Computed values

At the B3LYP-D4/C-PCM with no outer waters level, [In(C<sub>6</sub>H<sub>4</sub>O<sub>2</sub>)(H<sub>2</sub>O)<sub>4</sub>]⁺(aq) (octahedral, singlet, ligand bound by 2 phenolic O; ligand, in any protonation state: catecholate) shows a largest harmonic vibrational wave number ν̃ of 3804 cm^-1.
According to B3LYP-D4/C-PCM with no outer waters, [Fe(OH)<sub>4</sub>]2- (solvent: water) (tetrahedral, quintet) has a largest harmonic vibrational wave number ν̃ of 3811 cm^-1.
At the B3LYP-D4/C-PCM with no outer waters level, [Ni(HPO<sub>4</sub>)(H<sub>2</sub>O)<sub>5</sub>] (solvent: water) (octahedral, triplet, ligand bound by 1 phosphoryl O, protonated at phosphoryl O; ligand, in any protonation state: phosphate) shows a largest harmonic vibrational wave number ν̃ of 3822 cm^-1.
According to B3LYP-D4/C-PCM with no outer waters, aqueous [NbOF4(H2O)]⁻ (distorted octahedral, singlet) has a largest harmonic vibrational wave number ν̃ of 3833 cm^-1.
According to B3LYP-D4/C-PCM with no outer waters, aqueous [SbCl3(OH)]⁻ (seesaw, singlet) has a largest harmonic vibrational wave number ν̃ of 3736 cm^-1.
According to B3LYP-D4/C-PCM with no outer waters, [CrF(OH)(H<sub>2</sub>O)<sub>4</sub>]⁺(aq) (S = 3/2 state in an octahedral environment) has a largest harmonic vibrational wave number ν̃ of 3815 cm^-1.
According to B3LYP-D4/C-PCM with no outer waters, aqueous [Cu(C2H7NO)2(H2O)2]²⁺ (octahedral, doublet, ligand bound by 2 alcohol OH and 2 amine N, protonated at coordinated alcohol O ×2; ligand, in any protonation state: ethanolamine) has a largest harmonic vibrational wave number ν̃ of 3831 cm^-1.
According to B3LYP-D4/C-PCM with no outer waters, [Si(C<sub>4</sub>H<sub>4</sub>O<sub>5</sub>)(OH)<sub>2</sub>(H<sub>2</sub>O)] (solvent: water) (trigonal bipyramidal, singlet, ligand bound by 1 alcohol O and 1 carboxyl O, protonated at carboxyl O; ligand, in any protonation state: L-malate) has a largest harmonic vibrational wave number ν̃ of 3827 cm^-1.
At the B3LYP-D4/C-PCM with no outer waters level, [TiCl<sub>6</sub>]2- (solvent: water) (oct., spin mult. 1) shows a largest harmonic vibrational wave number ν̃ of 305 cm^-1.
According to B3LYP-D4/C-PCM with no outer waters, aqueous [MoO(OH)(H2O)4]²⁺ (distorted octahedral, doublet) has a largest harmonic vibrational wave number ν̃ of 3802 cm^-1.
According to B3LYP-D4/C-PCM with no outer waters, [Cu(HPO<sub>4</sub>)(H<sub>2</sub>O)<sub>4</sub>] (solvent: water) (square pyramidal, doublet, ligand bound by 1 phosphoryl O, protonated at phosphoryl O; ligand, in any protonation state: phosphate) has a largest harmonic vibrational wave number ν̃ of 3811 cm^-1.
At the B3LYP-D4/C-PCM with no outer waters level, [Si(C<sub>2</sub>HO<sub>4</sub>)(OH)<sub>3</sub>(H<sub>2</sub>O)] (solvent: water) (trigonal bipyramidal, singlet, ligand bound by 1 carboxyl O, protonated at carboxyl O; ligand, in any protonation state: oxalate) shows a largest harmonic vibrational wave number ν̃ of 3818 cm^-1.
At the B3LYP-D4/C-PCM with no outer waters level, [Cu(SO<sub>4</sub>)<sub>2</sub>(H<sub>2</sub>O)<sub>4</sub>]2- (solvent: water) (octahedral, doublet, ligand bound by 2 sulfuryl O; ligand, in any protonation state: sulfate) shows a largest harmonic vibrational wave number ν̃ of 3817 cm^-1.
According to B3LYP-D4/C-PCM with no outer waters, aqueous C6H6NO6³⁻ (singlet; ligand, in any protonation state: nitrilotriacetate) has a largest harmonic vibrational wave number ν̃ of 3073 cm^-1.
At the B3LYP-D4/C-PCM with no outer waters level, [Zr(C<sub>2</sub>H<sub>3</sub>O<sub>2</sub>)<sub>2</sub>(OH)<sub>2</sub>(H<sub>2</sub>O)] (solvent: water) (distorted pentagonal bipyramidal, singlet, ligand bound by 4 carboxyl O; ligand, in any protonation state: acetate) shows a largest harmonic vibrational wave number ν̃ of 3834 cm^-1.
According to B3LYP-D4/C-PCM with no outer waters, aqueous-phase [PtCl3(H2O)]− (four-coordinate square planar, total spin 0) has a largest harmonic vibrational wave number ν̃ of 3773 cm^-1.
At the B3LYP-D4/C-PCM with no outer waters level, aqueous [Au(C6H5N3)(OH)(H2O)2]²⁺ (square planar, singlet, ligand bound by 1 ring N, protonated at ring N; ligand, in any protonation state: benzotriazole) shows a largest harmonic vibrational wave number ν̃ of 3738 cm^-1.
At the B3LYP-D4/C-PCM with no outer waters level, [CoF(H<sub>2</sub>O)<sub>5</sub>]⁺(aq) (S = 3/2 state in an octahedral environment) shows a largest harmonic vibrational wave number ν̃ of 3830 cm^-1.
At the B3LYP-D4/C-PCM with no outer waters level, [TiCl(OH)<sub>3</sub>(H<sub>2</sub>O)<sub>2</sub>] (solvent: water) (singlet with a distorted octahedral ligand arrangement) shows a largest harmonic vibrational wave number ν̃ of 3826 cm^-1.
According to B3LYP-D4/C-PCM with no outer waters, [Cu(C<sub>6</sub>H<sub>4</sub>NO<sub>2</sub>)(H<sub>2</sub>O)] (solvent: water) (distorted T-shaped, singlet, ligand bound by 1 carboxyl O and 1 ring N; ligand, in any protonation state: picolinate) (remark: a structure keeps a stray imaginary mode) has a largest harmonic vibrational wave number ν̃ of 3814 cm^-1.
According to B3LYP-D4/C-PCM with no outer waters, [MoO<sub>2</sub>(C<sub>6</sub>H<sub>7</sub>O<sub>7</sub>)(OH)] (solvent: water) (distorted octahedral, singlet, ligand bound by 1 alcohol O and 2 carboxyl O, protonated at carboxyl O ×3; ligand, in any protonation state: citrate) has a largest harmonic vibrational wave number ν̃ of 3759 cm^-1.
At the B3LYP-D4/C-PCM with no outer waters level, [InCl<sub>5</sub>(H<sub>2</sub>O)]2- (solvent: water) (oct., spin mult. 1) shows a largest harmonic vibrational wave number ν̃ of 3796 cm^-1.
At the B3LYP-D4/C-PCM with no outer waters level, [Co(C<sub>5</sub>H<sub>8</sub>NO<sub>2</sub>)(H<sub>2</sub>O)<sub>4</sub>]⁺(aq) (octahedral, quartet, ligand bound by 1 amine N and 1 carboxyl O; ligand, in any protonation state: L-prolinate) shows a largest harmonic vibrational wave number ν̃ of 3831 cm^-1.
According to B3LYP-D4/C-PCM with no outer waters, [VO<sub>3</sub>(OH)]2- (solvent: water) (tetrahedral shape, 2S + 1 = 1) has a largest harmonic vibrational wave number ν̃ of 3797 cm^-1.
At the B3LYP-D4/C-PCM with no outer waters level, aqueous [CeCl(H2O)7]²⁺ (dodecahedral, doublet) shows a largest harmonic vibrational wave number ν̃ of 3837 cm^-1.
At the B3LYP-D4/C-PCM with no outer waters level, [MoO<sub>2</sub>Cl(OH)<sub>2</sub>]2- (solvent: water) (trigonal bipyramidal, doublet) shows a largest harmonic vibrational wave number ν̃ of 3773 cm^-1.
At the B3LYP-D4/C-PCM with no outer waters level, [VOCl(OH)<sub>3</sub>]2- (solvent: water) (distorted trigonal bipyramidal, doublet) shows a largest harmonic vibrational wave number ν̃ of 3795 cm^-1.
According to B3LYP-D4/C-PCM with no outer waters, [Ni(C<sub>5</sub>H<sub>7</sub>NO<sub>4</sub>)(H<sub>2</sub>O)<sub>3</sub>] (solvent: water) (octahedral, triplet, ligand bound by 1 amine N and 2 carboxyl O; ligand, in any protonation state: L-glutamate) has a largest harmonic vibrational wave number ν̃ of 3827 cm^-1.
At the B3LYP-D4/C-PCM with no outer waters level, aqueous [Zr(H2O)8]⁴⁺ (square antiprismatic, singlet) shows a largest harmonic vibrational wave number ν̃ of 3806 cm^-1.
At the B3LYP-D4/C-PCM with no outer waters level, [In(C<sub>3</sub>H<sub>2</sub>O<sub>4</sub>)(H<sub>2</sub>O)<sub>4</sub>]⁺(aq) (octahedral, singlet, ligand bound by 2 carboxyl O; ligand, in any protonation state: malonate) shows a largest harmonic vibrational wave number ν̃ of 3799 cm^-1.
According to B3LYP-D4/C-PCM with no outer waters, aqueous [Mg(H2PO4)(H2O)5]⁺ (octahedral, singlet, ligand bound by 1 phosphoryl O, protonated at phosphoryl O ×2; ligand, in any protonation state: phosphate) has a largest harmonic vibrational wave number ν̃ of 3842 cm^-1.
According to B3LYP-D4/C-PCM with no outer waters, [Ru(C<sub>2</sub>O<sub>4</sub>)(OH)(H<sub>2</sub>O)<sub>3</sub>] (solvent: water) (octahedral, doublet, ligand bound by 2 carboxyl O; ligand, in any protonation state: oxalate) has a largest harmonic vibrational wave number ν̃ of 3800 cm^-1.